## LaNi₄Ga₂Al (R3̄m)
PBEsol+SOC results
mean density of states in a window of roughly ±0.2 eV centred on EF: 0.630 states/eV per atom

## ScSe₃ (Cmcm)
vdW-DF2 results
mean density of states in a window of roughly ±0.2 eV centred on EF: 0.170 states/eV per atom

## Ta₆V₂Pd (Immm)
vdW-DF-C09 results
mean density of states in a window of roughly ±0.2 eV centred on EF: 0.880 states/eV per atom

## TiRhCoCu (Pmmm)
LDA results
mean density of states in a window of roughly ±0.2 eV centred on EF: 0.845 states/eV per atom
Fermi velocity averaged over the Fermi surface: 2.347 10⁵ m/s
spin polarisation of the electronic states near the Fermi level: -61.37 %
largest single-site spin moment (m_max): 0.583 μB
MCA energy (positive for easy-axis anisotropy): 0.029 meV/atom
MAE per unit volume (positive for easy-axis anisotropy): 0.378 MJ/m³

## ordered Sn₀.₅Si₂.₅C (Pmm2), +3.6% shear strain between [010] and [100]
GFN1-xTB (tight binding) results
remark: doubtful: it relaxed to a cell whose proportions differ from the given one's by over 8%
mean density of states in a window of roughly ±0.2 eV centred on EF: 0.402 states/eV per atom
strain energy: 6.477 meV/atom
shearing stress (τ): 3.877 GPa

## MnAl₆Pb₂ (P6̄2m)
r²SCAN results
mean density of states in a window of roughly ±0.2 eV centred on EF: 0.343 states/eV per atom
spin polarisation of the electronic states near the Fermi level: -24.25 %
largest single-site spin moment (m_max): 1.511 μB

## NiBiNO (P4/nmm), at 3 GPa
r2SCAN+rVV10 results
mean density of states in a window of roughly ±0.2 eV centred on EF: 0.209 states/eV per atom

## Ni₂Fe (P2/m), +5.4% shear strain between [010] and [001]
PBEsol results
mean density of states in a window of roughly ±0.2 eV centred on EF: 0.927 states/eV per atom
spin polarisation of the electronic states near the Fermi level: -62.90 %
largest single-site spin moment (m_max): 2.593 μB
strain energy: 7.482 meV/atom
shearing stress (τ): 4.132 GPa

## NiCo₆Al (P4/mmm)
r2SCAN+rVV10 results
mean density of states in a window of roughly ±0.2 eV centred on EF: 0.809 states/eV per atom
spin polarisation of the electronic states near the Fermi level: -70.49 %
largest single-site spin moment (m_max): 2.025 μB

## Ti₅Te₄ (I4/m), +1.6% biaxial strain in the (100) plane
PBEsol results
mean density of states in a window of roughly ±0.2 eV centred on EF: 0.753 states/eV per atom
strain energy: 3.242 meV/atom
direction-averaged in-plane stress σip (positive for tension): 1.671 GPa

## Pd₇In (I4/mmm)
PBEsol results
mean density of states in a window of roughly ±0.2 eV centred on EF: 1.279 states/eV per atom

## ScMnPb (P4/nmm), on the lattice of ScMnGe
PBEsol results
mean density of states in a window of roughly ±0.2 eV centred on EF: 0.627 states/eV per atom
spin polarisation of the electronic states near the Fermi level: -21.29 %
largest single-site spin moment (m_max): 2.109 μB
mL (most magnetic element): 0.021 μB

## scandium disilicide (ScSi₂) (Fm3̄m)
r²SCAN results
mean density of states in a window of roughly ±0.2 eV centred on EF: 0.455 states/eV per atom
Fermi velocity averaged over the Fermi surface: 7.934 10⁵ m/s
relative energy vs. the Cmcm polymorph: 636.1 meV/atom

## Np2Rh2Sn (P4/mbm)
PBEsol+SOC results
mean density of states in a window of roughly ±0.2 eV centred on EF: 2.297 states/eV per atom
largest single-site spin moment (m_max): 2.782 μB
largest orbital moment magnitude on any atom: 2.722 μB

## TiSnS₂Se₂ (C2/m), +1.6% biaxial strain in the (100) plane, other dimensions held
r²SCAN results
mean density of states in a window of roughly ±0.2 eV centred on EF: 0.202 states/eV per atom

## ZrNbO₄ (R3̄m), +2% uniaxial strain along [0001], other dimensions held
LAK results
mean density of states in a window of roughly ±0.2 eV centred on EF: 1.086 states/eV per atom

## hcp iron, +1.2% shear strain between [11-20] and [1-100]
LDA results
mean density of states in a window of roughly ±0.2 eV centred on EF: 1.117 states/eV per atom
Fermi velocity averaged over the Fermi surface: 3.857 10⁵ m/s
strain energy: 0.807 meV/atom
shearing stress (τ): 2.406 GPa

## TiNi₂Al₅ (Cm)
optB88-vdW results
mean density of states in a window of roughly ±0.2 eV centred on EF: 0.462 states/eV per atom

## Ti₄MoCo₃ (P4/mmm)
TM results
mean density of states in a window of roughly ±0.2 eV centred on EF: 0.955 states/eV per atom

## FePd8 (I4/mmm)
r²SCAN results
mean density of states in a window of roughly ±0.2 eV centred on EF: 0.784 states/eV per atom
spin polarisation of the electronic states near the Fermi level: -44.15 %
largest single-site spin moment (m_max): 3.487 μB

## CuAl2-type dimolybdenum boride
SG4 results
mean density of states in a window of roughly ±0.2 eV centred on EF: 0.686 states/eV per atom

## Co₅Fe (Cmmm)
BLYP results
mean density of states in a window of roughly ±0.2 eV centred on EF: 1.013 states/eV per atom
spin polarisation of the electronic states near the Fermi level: -69.86 %
largest single-site spin moment (m_max): 2.591 μB

## Co7In (Fm-3m)
rSCAN results
remark: doubtful
mean density of states in a window of roughly ±0.2 eV centred on EF: 0.838 states/eV per atom

## Mn₂Ni₃Au₃ (Pmmm)
LDA results
mean density of states in a window of roughly ±0.2 eV centred on EF: 0.264 states/eV per atom
largest single-site spin moment (m_max): 3.563 μB

## Ag₂Te₂Se (C2/m)
LDA results
mean density of states in a window of roughly ±0.2 eV centred on EF: 0.552 states/eV per atom

## Ta₂MoOs (Fm3̄m), on the lattice of Ta2MoFe
r²SCAN results
mean density of states in a window of roughly ±0.2 eV centred on EF: 0.242 states/eV per atom
Fermi velocity averaged over the Fermi surface: 5.356 10⁵ m/s
Voigt–Reuss–Hill shear modulus: 171.5 GPa
Young's modulus (Voigt–Reuss–Hill average): 442.7 GPa
C11: 638.5 GPa
C44: 147.7 GPa

## ordered PbCdS₁.₅Se₀.₅ (P4/mmm)
BEEF-vdW results
mean density of states in a window of roughly ±0.2 eV centred on EF: 0.132 states/eV per atom

## YLu₂Au₃ (P4/mmm)
LDA results
mean density of states in a window of roughly ±0.2 eV centred on EF: 0.505 states/eV per atom

## Nb₄Au₃ (P6/mmm)
r²SCAN results
mean density of states in a window of roughly ±0.2 eV centred on EF: 0.904 states/eV per atom
Voigt–Reuss–Hill shear modulus: 69.46 GPa
Young's modulus (Voigt–Reuss–Hill average): 185.9 GPa
C11: 279.0 GPa
C12: 181.0 GPa
C13: 117.5 GPa

## Ti6CrSb2 (Amm2), +2% uniaxial strain along [001], other dimensions held
PBEsol results
mean density of states in a window of roughly ±0.2 eV centred on EF: 1.107 states/eV per atom
strain energy: 3.250 meV/atom
longitudinal stress in uniaxial tension (+) or compression (−): 3.197 GPa

## Au₂Ag₂Ga (P4/mbm), -1% uniaxial strain along [110]
r2SCAN+rVV10 results
mean density of states in a window of roughly ±0.2 eV centred on EF: 0.301 states/eV per atom

## SrNiGa₆ (P4/mmm), on the lattice of CaNiGa6
LDA (VWN) results
mean density of states in a window of roughly ±0.2 eV centred on EF: 0.269 states/eV per atom